Simulation summary

formula  symmetry  theory  remark  excess enthalpy over a mechanical mixture of Cmmm Fe5Al3 and Cmmm Ni5Al3 [meV atom⁻¹]
Fe4NiAl3  Cmmm  MS-PBEl  doubtful: it includes the strain energy of another functional's geometry  144.2
Fe2Ni3Al3  Amm2  DFT-LDA  doubtful: the cell and its end members may not have kept one structure  28.42